Computed values

## tetragonal RbLaRu2O6 (space group No. 123)
PBE results
DOS near E_F (about ±0.2 eV): 0.697 states/eV per atom
spin polarization around the Fermi energy: 11.63 %
largest atomic spin magnetic moment: 0.236 μB

## Pt3Fe (space group Pm-3m), on the lattice of Ni3Fe
MS2 results
DOS near E_F (about ±0.2 eV): 0.830 states/eV per atom
spin polarization around the Fermi energy: -32.72 %
largest atomic spin magnetic moment: 2.828 μB
experiment: unstrained Pt3Fe (Cu3Au type, Pm-3m): ordered moment = 3.3 μB (for Fe, 0 K, saturation moment)

## tetragonal ZrSiTe (space group No. 129)
optB88-vdW results
DOS near E_F (about ±0.2 eV): 0.242 states/eV per atom
Voigt–Reuss–Hill shear modulus: 38.76 GPa
polycrystalline Young's modulus (Hill): 92.48 GPa
second-order elastic constant C11: 173.0 GPa
second-order elastic constant C12: 31.54 GPa
second-order elastic constant C13: 27.18 GPa

## tetragonal ZrTaCoSi2 (space group No. 119)
PBEsol results
DOS near E_F (about ±0.2 eV): 0.711 states/eV per atom
spin polarization around the Fermi energy: -2.43 %
largest atomic spin magnetic moment: 1.083 μB

## bcc Sb
PBEsol results
DOS near E_F (about ±0.2 eV): 0.603 states/eV per atom
average Fermi velocity: 14.57 10⁵ m/s

## MnP-type PtGe (space group Pnma), -0.5% biaxial strain in the (001) plane
PBE results
DOS near E_F (about ±0.2 eV): 0.275 states/eV per atom
strain-induced change in total energy: 0.538 meV per atom
mean biaxial stress (tension positive): -1.073 GPa

## LaPd2Ga3 (space group P6/mmm)
LDA (VWN) results
DOS near E_F (about ±0.2 eV): 0.414 states/eV per atom

## monoclinic Ag2PbSnS4 (space group No. 12)
SCAN results
DOS near E_F (about ±0.2 eV): 0.196 states/eV per atom